Relaxed structures from a DFT study of these cases:
- an O vacancy with added H near the interface of SiO2 on the polar faces of GaN
- an O vacancy near the interface of SiO2 on the polar faces of GaN

They can include metastable forms and reference structures, such as a clean host or a free molecule. Learned potentials proposed many of the starting structures, and made any amorphous part.

A periodic cell (Ga79H7N75O72Si33, charge +3), relaxed in r2SCAN:
266
Lattice="11.4786 0 0 -0.4415 11.4701 0 0.483 -0.349 25.1699" pbc="T T T"
N 8.539 7.142 0.461
N 4.593 11.109 0.647
N 1.93 0.461 0.738
N 9.462 4.191 0.707
N 6.299 4.899 0.689
N 3.248 5.781 0.675
N 0.175 6.565 0.67
N 5.568 8.041 0.667
N 10.34 1.188 0.833
N 1.063 3.492 0.8
N 2.423 8.819 0.8
N 10.767 9.587 0.802
N 7.757 10.35 0.836
N 7.245 1.936 0.862
N 4.159 2.712 0.952
Ga 8.083 5.416 1.348
Ga 10.301 7.768 1.303
Ga 6.785 0.13 1.4
Ga 3.733 0.874 1.411
Ga 9.026 2.427 1.447
Ga 11.199 4.79 1.36
Ga 5.085 6.251 1.356
Ga 1.886 7.061 1.407
Ga 7.341 8.529 1.39
Ga 4.215 9.345 1.356
Ga 1.07 10.118 1.37
Ga 0.593 1.7 1.458
Ga 5.927 3.187 1.506
Ga 2.812 3.96 1.463
Ga 9.491 10.9 1.484
N 6.792 0.129 3.339
N 3.707 0.889 3.345
N 11.196 4.744 3.296
N 8.099 5.492 3.274
N 5.028 6.265 3.277
N 1.934 7.034 3.317
N 10.295 7.781 3.255
N 7.261 8.53 3.304
N 4.171 9.313 3.294
N 1.062 10.088 3.299
N 0.623 1.685 3.369
N 8.998 2.441 3.372
N 5.91 3.2 3.406
N 2.812 3.987 3.358
N 9.461 10.853 3.394
Ga 1.937 0.391 4.007
Ga 10.334 1.172 4.038
Ga 7.234 1.91 4.024
Ga 4.131 2.682 4.024
Ga 1.035 3.476 4.005
Ga 9.43 4.234 3.987
Ga 6.346 4.995 4.006
Ga 3.27 5.77 3.992
Ga 0.152 6.522 3.973
Ga 8.562 7.258 3.994
Ga 5.481 8.041 3.982
Ga 2.396 8.83 3.979
Ga 10.78 9.556 3.983
Ga 7.683 10.329 3.999
Ga 4.594 11.091 4.012
N 1.922 0.384 5.934
N 7.21 1.916 5.943
N 1.029 3.46 5.921
N 9.411 4.24 5.916
N 6.338 4.999 5.93
N 3.271 5.76 5.911
N 0.159 6.517 5.908
N 8.545 7.267 5.925
N 5.469 8.038 5.921
N 2.384 8.828 5.915
N 10.78 9.554 5.914
N 7.672 10.321 5.934
N 4.58 11.091 5.946
N 10.324 1.162 5.965
N 4.112 2.693 5.952
Ga 1.943 7.035 6.545
Ga 6.793 0.129 6.597
Ga 3.681 0.892 6.586
Ga 0.625 1.674 6.602
Ga 8.975 2.447 6.563
Ga 5.893 3.213 6.584
Ga 2.78 3.99 6.582
Ga 11.182 4.723 6.572
Ga 8.089 5.497 6.625
Ga 5.023 6.264 6.617
Ga 10.306 7.79 6.582
Ga 7.228 8.544 6.61
Ga 4.15 9.305 6.607
Ga 1.047 10.08 6.614
Ga 9.449 10.82 6.577
N 6.793 0.128 8.535
N 3.664 0.892 8.519
N 0.632 1.663 8.544
N 8.95 2.444 8.479
N 5.87 3.221 8.515
N 2.739 4.004 8.508
N 11.165 4.704 8.501
N 1.955 7.036 8.46
N 10.292 7.787 8.514
N 9.462 10.805 8.511
N 8.058 5.491 8.574
N 5.016 6.262 8.559
N 7.225 8.545 8.557
N 4.155 9.301 8.562
N 1.043 10.081 8.575
Ga 0.186 6.51 9.045
Ga 10.294 1.165 9.052
Ga 4.071 2.72 9.079
Ga 4.57 11.121 9.143
Ga 7.19 1.936 9.153
Ga 1.001 3.453 9.225
Ga 9.397 4.206 9.172
Ga 3.241 5.762 9.212
Ga 8.54 7.267 9.225
Ga 5.485 8.015 9.244
Ga 2.364 8.786 9.181
Ga 10.77 9.533 9.24
Ga 7.702 10.332 9.194
Ga 1.931 0.386 9.26
Ga 6.286 4.975 9.277
N 10.252 1.174 10.925
N 0.24 6.509 10.907
N 3.996 2.751 10.951
N 7.14 1.942 11.09
N 9.371 4.189 11.109
N 3.245 5.757 11.126
N 2.398 8.789 11.128
N 7.758 10.352 11.132
N 4.55 11.143 11.105
N 0.917 3.424 11.24
N 8.529 7.246 11.186
N 1.941 0.389 11.317
N 6.221 4.95 11.286
N 5.498 8.035 11.255
N 10.799 9.472 11.255
Ga 4.155 9.34 11.519
Ga 6.812 0.146 11.712
Ga 3.766 1.036 11.746
Ga 0.452 1.566 11.73
Ga 8.931 2.396 11.701
Ga 5.732 3.107 11.724
Ga 11.118 4.836 11.654
Ga 10.361 7.585 11.707
Ga 9.55 10.891 11.709
Ga 2.739 3.99 11.812
Ga 8.025 5.437 11.8
Ga 1.914 6.985 11.823
Ga 7.292 8.592 11.887
Ga 1.095 10.011 11.936
Ga 4.914 6.262 12.02
O 10.613 6.047 13.101
O 10.926 0.28 13.229
O 4.904 1.997 13.175
H 2.781 3.93 13.333
H 1.709 6.881 13.329
O 8.87 1.909 13.447
O 6.162 11.176 13.424
O 8.151 5.311 13.596
O 7.458 8.851 13.683
O 1.341 9.636 13.685
O 4.714 6.42 13.849
Si 9.77 0.865 14.28
Si 9.581 5.555 14.274
Si 7.063 10.256 14.388
Si 4.939 2.373 14.773
O 3.504 10.548 14.818
O 8.447 11.058 14.785
O 5.988 3.625 14.873
O 10.108 4.191 14.938
Si 2.296 9.444 14.948
O 3 8 15.095
Si 3.831 6.614 15.193
O 3.463 2.787 15.283
O 2.766 5.376 15.349
O 9.587 6.749 15.37
O 10.489 1.618 15.517
O 5.439 1.121 15.654
O 0.927 3.397 15.65
O 6.047 10.113 15.663
Si 4.706 11.003 15.817
Si 10.834 3.148 15.927
Si 2.445 3.889 15.889
O 7.251 5.84 16.072
Si 6.699 4.296 16.169
O 1.461 9.707 16.315
Si 8.425 6.917 16.463
O 4.645 6.684 16.649
O 8.119 8.508 16.636
O 7.859 3.3 16.686
O 10.37 9.997 16.814
O 5.555 4.342 17.33
O 4.146 10.779 17.327
Si 0.328 9.536 17.409
Si 8.899 9.68 17.435
O 10.302 3.337 17.474
O 2.591 3.892 17.485
O 7.927 10.952 17.651
Si 5.121 5.788 17.932
O 8.947 6.487 17.939
Si 8.766 3.187 18.027
O 0.196 7.991 17.951
O 0.784 10.505 18.687
Si 4.741 -0.076 18.786
O 8.5 1.796 18.801
O 6.426 6.304 18.817
Si 7.863 0.329 18.94
Si 2.539 4.682 18.862
O 3.829 1.244 19.013
O 1.216 5.636 18.995
O 3.891 5.583 18.986
O 9.301 9.248 18.97
O 6.263 0.329 19.093
O 8.291 4.311 19.113
Si 7.992 5.903 19.103
Si 0.758 7.162 19.215
O 2.172 7.953 19.513
O 3.768 10.188 19.803
O 2.465 3.482 19.952
Si 3.044 2.004 20.206
Si 0.589 11.096 20.165
Si 9.25 10.104 20.34
O 7.975 11.078 20.306
Si 2.808 9.09 20.399
O 1.788 0.984 20.536
O 8.516 6.532 20.517
O 11.158 7.22 20.475
O 10.539 11.077 20.608
O 1.373 9.881 21.121
Si 9.704 7.376 21.208
O 4.081 2.227 21.432
O 9.294 8.927 21.443
O 3.108 8.5 21.887
O 5.247 0.106 22.456
Si 1.785 9.096 22.631
Si 4.811 1.623 22.723
O 9.756 6.857 22.798
O 0.814 8.035 23.3
O 5.963 2.563 23.415
O 4.954 5.024 23.367
O 2.363 5.711 23.382
O 5.232 8.777 23.513
O 1.048 0.952 23.587
O 9.853 2.326 23.569
O 11.229 4.691 23.588
O 7.022 6.46 23.595
O 2.203 10.291 23.621
O 8.593 4.699 23.712
O 9.745 10.61 23.723
O 7.591 -0.312 23.828
O 3.583 1.406 23.843
O 7.87 8.617 23.846
Ga 5.396 10.615 23.839
Ga 6.545 4.242 23.947
Ga 0.669 6.247 23.883
Si 8.663 6.421 23.903
Ga 10.786 0.837 24.05
Si 9.992 3.817 24.098
Si 3.666 5.385 24.142
Si 6.398 7.904 24.119
Si 2.394 0.349 24.164
Si 8.306 10.155 24.24
H 1.539 3.091 24.948
H 7.696 1.552 25.008
H 2.925 8.495 24.953
H 11.198 9.298 24.952
H 4.669 2.342 25.106

A periodic cell (Ga79H7N75O72Si33, charge +1), relaxed in r2SCAN:
266
Lattice="11.4786 0 0 -0.4415 11.4701 0 0.483 -0.349 25.1699" pbc="T T T"
N 8.497 7.252 0.492
N 9.436 4.237 0.681
N 6.281 4.917 0.739
N 0.17 6.584 0.696
N 4.614 11.118 0.665
N 1.934 0.468 0.77
N 1.058 3.51 0.809
N 3.261 5.799 0.755
N 5.459 8.026 0.775
N 2.396 8.846 0.846
N 10.762 9.617 0.823
N 7.755 10.381 0.834
N 10.35 1.225 0.87
N 7.242 1.956 0.87
N 4.156 2.734 0.965
Ga 11.174 4.806 1.324
Ga 8.051 5.473 1.259
Ga 10.279 7.791 1.282
Ga 7.242 8.572 1.349
Ga 6.795 0.151 1.391
Ga 3.752 0.901 1.39
Ga 9.02 2.481 1.419
Ga 2.82 4.031 1.414
Ga 5.044 6.22 1.449
Ga 1.912 7.044 1.405
Ga 4.189 9.371 1.398
Ga 1.058 10.135 1.39
Ga 0.608 1.733 1.463
Ga 5.925 3.217 1.514
Ga 9.482 10.93 1.485
N 6.787 0.15 3.349
N 11.187 4.761 3.291
N 8.093 5.523 3.252
N 1.923 7.054 3.346
N 10.284 7.807 3.259
N 7.23 8.563 3.301
N 4.15 9.342 3.343
N 1.048 10.108 3.328
N 3.704 0.909 3.35
N 0.621 1.704 3.385
N 8.989 2.467 3.368
N 5.904 3.212 3.43
N 2.803 4.002 3.356
N 5.022 6.272 3.372
N 9.449 10.876 3.407
Ga 0.138 6.542 3.95
Ga 1.936 0.413 3.999
Ga 10.324 1.2 4.018
Ga 7.23 1.928 4.012
Ga 4.117 2.707 4.006
Ga 1.032 3.502 3.984
Ga 9.415 4.268 3.953
Ga 6.359 5.009 4.003
Ga 3.251 5.777 3.998
Ga 8.539 7.283 3.956
Ga 5.468 8.061 3.988
Ga 2.378 8.842 3.986
Ga 10.764 9.573 3.974
Ga 7.67 10.343 3.986
Ga 4.587 11.118 4.011
N 1.917 0.401 5.941
N 7.205 1.93 5.947
N 1.021 3.477 5.92
N 9.402 4.258 5.908
N 6.337 5.01 5.945
N 3.257 5.772 5.932
N 0.146 6.533 5.908
N 8.532 7.287 5.917
N 5.46 8.057 5.943
N 2.373 8.844 5.935
N 10.769 9.572 5.92
N 7.664 10.336 5.938
N 10.316 1.18 5.964
N 4.104 2.709 5.957
N 4.574 11.111 5.96
Ga 8.969 2.467 6.543
Ga 11.172 4.74 6.548
Ga 1.93 7.048 6.536
Ga 6.789 0.145 6.586
Ga 3.675 0.912 6.575
Ga 0.616 1.692 6.581
Ga 5.887 3.226 6.569
Ga 2.772 4.002 6.571
Ga 8.085 5.516 6.607
Ga 5.016 6.276 6.602
Ga 10.293 7.804 6.562
Ga 7.221 8.559 6.598
Ga 4.14 9.323 6.601
Ga 1.037 10.097 6.602
Ga 9.44 10.839 6.56
N 6.788 0.14 8.537
N 3.659 0.905 8.521
N 0.625 1.674 8.539
N 8.944 2.455 8.472
N 5.865 3.229 8.515
N 2.734 4.014 8.508
N 11.159 4.716 8.491
N 1.946 7.048 8.462
N 10.282 7.799 8.509
N 9.454 10.819 8.508
N 8.054 5.504 8.572
N 5.01 6.272 8.559
N 7.22 8.557 8.56
N 4.147 9.314 8.571
N 1.035 10.094 8.575
Ga 10.287 1.177 9.036
Ga 0.177 6.522 9.026
Ga 7.186 1.948 9.139
Ga 4.066 2.732 9.068
Ga 4.566 11.133 9.132
Ga 1.924 0.398 9.242
Ga 0.995 3.465 9.202
Ga 9.392 4.217 9.151
Ga 3.234 5.773 9.197
Ga 8.533 7.278 9.213
Ga 5.479 8.024 9.229
Ga 2.354 8.797 9.169
Ga 10.762 9.545 9.222
Ga 7.696 10.343 9.183
Ga 6.282 4.986 9.258
N 10.249 1.181 10.916
N 3.993 2.759 10.947
N 0.233 6.517 10.894
N 7.138 1.948 11.087
N 9.368 4.194 11.093
N 3.24 5.764 11.118
N 2.389 8.796 11.124
N 7.753 10.36 11.129
N 4.546 11.15 11.102
N 0.915 3.433 11.226
N 8.524 7.252 11.186
N 10.795 9.48 11.248
N 1.937 0.396 11.313
N 6.219 4.956 11.277
N 5.493 8.04 11.254
Ga 4.148 9.345 11.498
Ga 11.115 4.84 11.63
Ga 6.807 0.152 11.703
Ga 3.76 1.041 11.733
Ga 0.453 1.579 11.702
Ga 8.929 2.404 11.69
Ga 5.73 3.114 11.71
Ga 10.357 7.594 11.686
Ga 9.547 10.898 11.696
Ga 2.735 3.998 11.8
Ga 8.024 5.438 11.783
Ga 1.907 6.991 11.808
Ga 7.286 8.6 11.877
Ga 1.089 10.018 11.931
Ga 4.911 6.264 12.003
O 10.623 6.029 13.089
O 10.919 0.273 13.221
O 4.896 1.99 13.168
H 2.766 3.936 13.323
H 1.698 6.881 13.314
O 8.881 1.922 13.442
O 6.168 11.199 13.423
O 8.163 5.274 13.577
O 7.442 8.861 13.678
O 1.338 9.645 13.685
O 4.718 6.38 13.84
Si 9.772 0.867 14.269
Si 9.588 5.542 14.256
Si 7.059 10.268 14.384
Si 4.936 2.366 14.763
O 3.502 10.545 14.821
O 8.446 11.064 14.779
O 5.995 3.609 14.853
Si 2.3 9.432 14.939
O 10.117 4.196 14.956
O 3.021 7.992 15.046
Si 3.835 6.6 15.178
O 3.462 2.79 15.272
O 9.578 6.76 15.324
O 2.76 5.372 15.359
O 10.498 1.616 15.506
O 5.426 1.118 15.657
O 0.931 3.391 15.671
O 6.046 10.121 15.661
Si 4.698 11 15.828
Si 10.836 3.142 15.936
Si 2.45 3.883 15.904
O 7.249 5.838 16.025
Si 6.706 4.291 16.142
O 1.482 9.649 16.319
Si 8.425 6.909 16.429
O 4.646 6.684 16.63
O 8.125 8.499 16.621
O 7.866 3.3 16.667
O 10.407 9.942 16.802
O 5.559 4.341 17.297
O 4.138 10.761 17.331
Si 0.358 9.488 17.43
Si 8.929 9.658 17.425
O 10.297 3.314 17.479
O 2.617 3.867 17.496
O 7.977 10.947 17.629
Si 5.132 5.786 17.911
O 8.961 6.446 17.883
Si 8.754 3.175 18.024
O 0.235 7.949 17.983
O 0.821 10.477 18.682
Si 4.755 -0.126 18.807
O 8.474 1.783 18.785
O 6.444 6.312 18.763
Si 7.889 0.294 18.933
Si 2.58 4.645 18.885
O 3.878 1.212 19.038
O 1.253 5.59 19.01
O 3.919 5.571 18.974
O 9.324 9.222 18.951
O 6.291 0.247 19.074
O 8.281 4.306 19.094
Si 8.005 5.904 19.074
Si 0.781 7.112 19.26
O 2.189 7.907 19.568
O 3.771 10.133 19.801
O 2.55 3.447 19.971
Si 0.625 11.075 20.166
Si 3.112 1.964 20.259
Si 9.296 10.079 20.327
O 8.011 11.044 20.286
O 1.83 0.958 20.532
O 8.514 6.57 20.451
O 11.164 7.128 20.487
Si 2.81 9.062 20.451
O 10.562 11.089 20.553
O 1.372 9.857 21.127
Si 9.71 7.325 21.233
O 9.402 8.909 21.414
O 4.143 2.146 21.477
O 3.099 8.495 21.94
O 5.269 -0.007 22.439
Si 1.747 9.052 22.673
Si 4.899 1.52 22.765
O 9.634 6.774 22.777
O 0.752 7.982 23.271
O 6.113 2.337 23.458
O 4.883 4.567 23.507
O 2.514 5.816 23.493
O 5.313 8.813 23.524
O 1.119 1.02 23.613
O 9.93 2.337 23.55
O 8.433 4.484 23.64
O 11.18 4.727 23.578
O 6.955 6.552 23.683
O 2.112 10.252 23.666
O 8.22 8.64 23.787
Ga 5.51 10.577 23.845
O 9.854 10.68 23.764
O 7.244 11.136 23.783
O 3.672 1.294 23.881
Ga 6.617 4.114 23.928
Ga 0.781 6.165 23.902
Si 8.51 7.06 23.924
Si 9.886 3.865 24.028
Ga 10.855 0.906 24.081
Si 3.972 5.718 24.141
Si 2.42 0.332 24.193
Si 5.608 7.412 24.196
Si 8.411 10.162 24.229
H 7.669 1.584 25.015
H 1.547 3.114 24.956
H 2.906 8.518 24.999
H 11.197 9.346 24.974
H 4.686 2.4 25.118

A periodic cell (Ga79H7N75O72Si33, charge +2, net moment 1 μB), relaxed in r2SCAN:
266
Lattice="11.4786 0 0 -0.4415 11.4701 0 0.483 -0.349 25.1699" pbc="T T T"
N 8.557 7.15 0.465
N 4.604 11.11 0.643
N 9.481 4.196 0.721
N 6.309 4.908 0.691
N 3.25 5.753 0.729
N 0.188 6.568 0.699
N 5.577 8.044 0.652
N 1.932 0.447 0.755
N 10.349 1.186 0.844
N 1.062 3.474 0.846
N 2.434 8.814 0.803
N 10.774 9.585 0.812
N 7.767 10.358 0.843
N 7.26 1.944 0.87
N 4.169 2.701 0.975
Ga 8.087 5.418 1.339
Ga 5.047 6.249 1.321
Ga 10.317 7.764 1.308
Ga 4.226 9.339 1.335
Ga 6.792 0.137 1.392
Ga 3.743 0.871 1.406
Ga 9.041 2.435 1.448
Ga 11.218 4.793 1.369
Ga 1.936 7.031 1.388
Ga 7.343 8.528 1.37
Ga 1.085 10.1 1.369
Ga 0.603 1.695 1.469
Ga 5.935 3.198 1.496
Ga 2.828 3.982 1.462
Ga 9.501 10.898 1.484
N 6.808 0.133 3.341
N 11.211 4.746 3.315
N 8.116 5.494 3.275
N 5.048 6.269 3.274
N 1.949 7.037 3.324
N 10.308 7.785 3.267
N 7.276 8.534 3.296
N 4.188 9.315 3.287
N 1.075 10.085 3.306
N 3.721 0.885 3.351
N 0.635 1.68 3.385
N 9.015 2.443 3.378
N 5.928 3.203 3.407
N 2.826 3.979 3.38
N 9.475 10.855 3.4
Ga 1.953 0.388 4.003
Ga 10.347 1.173 4.038
Ga 7.249 1.915 4.017
Ga 4.148 2.683 4.012
Ga 1.054 3.476 4.005
Ga 9.444 4.238 3.984
Ga 6.359 5.002 3.992
Ga 3.288 5.771 3.975
Ga 0.174 6.529 3.965
Ga 8.574 7.26 3.985
Ga 5.496 8.038 3.964
Ga 2.413 8.824 3.965
Ga 10.794 9.557 3.98
Ga 7.697 10.329 3.989
Ga 4.61 11.088 4
N 1.94 0.389 5.939
N 7.234 1.921 5.946
N 4.139 2.695 5.95
N 1.046 3.463 5.932
N 9.426 4.241 5.923
N 6.359 5.003 5.929
N 3.293 5.769 5.908
N 0.177 6.525 5.91
N 8.561 7.271 5.925
N 5.49 8.044 5.915
N 2.405 8.833 5.912
N 10.796 9.561 5.919
N 7.692 10.324 5.933
N 4.603 11.094 5.942
N 10.342 1.166 5.974
Ga 1.964 7.041 6.533
Ga 6.815 0.133 6.587
Ga 3.705 0.897 6.567
Ga 0.641 1.677 6.599
Ga 8.997 2.449 6.568
Ga 5.917 3.218 6.574
Ga 2.809 3.998 6.558
Ga 11.197 4.734 6.558
Ga 8.107 5.501 6.62
Ga 5.045 6.271 6.603
Ga 10.322 7.794 6.572
Ga 7.245 8.549 6.601
Ga 4.17 9.308 6.594
Ga 1.068 10.081 6.601
Ga 9.466 10.826 6.577
N 6.818 0.134 8.53
N 3.693 0.902 8.506
N 8.978 2.442 8.495
N 5.901 3.226 8.514
N 2.777 4.019 8.488
N 11.18 4.722 8.492
N 1.975 7.046 8.456
N 10.308 7.796 8.509
N 9.482 10.818 8.519
N 0.653 1.673 8.558
N 8.083 5.494 8.58
N 5.044 6.272 8.552
N 7.247 8.551 8.555
N 4.177 9.307 8.556
N 1.064 10.085 8.567
Ga 0.204 6.526 9.036
Ga 10.315 1.165 9.077
Ga 4.1 2.729 9.062
Ga 4.596 11.127 9.126
Ga 1.967 0.382 9.224
Ga 7.213 1.938 9.155
Ga 1.037 3.491 9.171
Ga 9.42 4.208 9.174
Ga 3.27 5.778 9.194
Ga 8.56 7.275 9.221
Ga 5.508 8.024 9.238
Ga 2.388 8.794 9.174
Ga 10.788 9.54 9.231
Ga 7.72 10.336 9.195
Ga 6.308 4.983 9.269
N 4.026 2.763 10.937
N 0.258 6.526 10.903
N 10.309 1.172 10.979
N 7.169 1.941 11.098
N 9.398 4.181 11.119
N 3.275 5.78 11.11
N 2.42 8.807 11.126
N 7.772 10.358 11.131
N 4.57 11.157 11.082
N 0.969 3.488 11.181
N 8.549 7.253 11.189
N 10.817 9.475 11.227
N 1.976 0.399 11.307
N 6.241 4.96 11.284
N 5.518 8.046 11.255
Ga 0.554 1.654 11.549
Ga 4.18 9.359 11.515
Ga 11.138 4.857 11.643
Ga 6.83 0.144 11.723
Ga 3.8 1.046 11.733
Ga 8.959 2.387 11.737
Ga 5.761 3.114 11.715
Ga 10.381 7.602 11.698
Ga 2.785 4.019 11.789
Ga 8.048 5.441 11.792
Ga 1.937 7.001 11.812
Ga 9.558 10.866 11.752
Ga 7.309 8.602 11.895
Ga 1.095 10.016 11.925
Ga 4.935 6.279 12.016
O 10.631 6.04 13.105
O 4.909 1.991 13.165
H 2.797 3.935 13.309
H 1.736 6.864 13.315
O 10.724 -0.001 13.356
O 6.077 11.081 13.399
O 8.812 1.831 13.456
O 8.161 5.303 13.587
O 7.466 8.846 13.7
O 1.298 9.586 13.666
O 4.692 6.431 13.846
Si 9.663 0.768 14.333
Si 9.591 5.539 14.27
Si 6.969 10.211 14.423
Si 4.927 2.357 14.766
O 3.407 10.57 14.826
O 5.978 3.606 14.868
O 10.104 4.16 14.917
Si 2.234 9.429 14.945
O 8.241 11.092 14.956
O 2.971 7.999 15.112
Si 3.805 6.611 15.19
O 3.453 2.78 15.276
O 2.744 5.363 15.336
O 9.583 6.724 15.375
O 10.456 1.577 15.498
O 5.417 1.091 15.634
O 0.913 3.355 15.638
O 5.906 10.022 15.653
Si 4.621 10.987 15.824
Si 10.815 3.102 15.906
Si 2.424 3.875 15.883
O 7.236 5.822 16.057
Si 6.683 4.28 16.165
O 1.385 9.694 16.3
Si 8.409 6.897 16.456
O 4.625 6.668 16.642
O 8.081 8.483 16.625
O 7.841 3.282 16.679
O 10.305 10.007 16.817
O 5.535 4.328 17.32
O 4.071 10.807 17.34
Si 0.264 9.54 17.41
Si 8.834 9.672 17.431
O 10.284 3.303 17.454
O 2.562 3.892 17.479
O 7.83 10.914 17.665
Si 5.104 5.774 17.928
O 8.93 6.468 17.93
O 0.143 7.994 17.943
Si 8.75 3.163 18.018
O 0.731 10.509 18.681
Si 4.684 -0.055 18.802
O 8.477 1.77 18.787
O 6.415 6.282 18.806
Si 7.808 0.318 18.95
Si 2.511 4.687 18.857
O 3.779 1.266 19.03
O 3.872 5.575 18.976
O 1.196 5.652 18.973
O 9.245 9.24 18.964
O 6.208 0.353 19.098
O 8.283 4.291 19.101
Si 7.982 5.885 19.102
Si 0.728 7.175 19.206
O 2.135 7.981 19.489
O 3.722 10.205 19.811
O 2.421 3.496 19.952
Si 2.985 2.014 20.228
Si 0.539 11.096 20.166
Si 9.2 10.094 20.337
O 7.92 11.064 20.311
Si 2.759 9.106 20.404
O 1.718 1 20.52
O 8.508 6.516 20.508
O 11.134 7.227 20.462
O 10.484 11.074 20.592
O 1.332 9.898 21.122
Si 9.687 7.37 21.214
O 9.256 8.917 21.434
O 4.004 2.221 21.464
O 3.063 8.503 21.876
O 5.287 0.14 22.432
Si 1.752 9.088 22.646
Si 4.796 1.636 22.735
O 9.757 6.859 22.788
O 0.725 8.076 23.296
O 5.926 2.611 23.4
O 4.978 5.217 23.432
O 2.466 6.004 23.456
O 5.248 8.804 23.488
O 1.064 0.93 23.587
O 9.9 2.343 23.573
O 11.275 4.71 23.611
O 7.071 6.479 23.581
O 2.209 10.272 23.63
O 8.635 4.706 23.729
O 9.745 10.623 23.723
O 7.602 -0.273 23.849
O 7.859 8.65 23.848
Ga 5.41 10.632 23.821
O 3.614 1.344 23.876
Ga 6.467 4.306 23.945
Ga 0.74 6.266 23.904
Si 8.693 6.408 23.909
Ga 10.804 0.842 24.062
Si 10.031 3.835 24.109
Si 3.551 5.052 24.128
Si 6.393 7.901 24.096
Si 2.401 0.324 24.182
Si 8.306 10.172 24.246
H 7.714 1.565 25.016
H 1.593 3.105 24.992
H 2.948 8.447 24.955
H 11.21 9.283 24.96
H 4.653 2.359 25.128
